Calculated properties

Formula  Symmetry  Method  Volume [Å³ per atom]
CaCoO₃  Cmcm, no. 63  r²SCAN  10
AlNaTe₂  I4̄2d, no. 122  r2SCAN+rVV10  33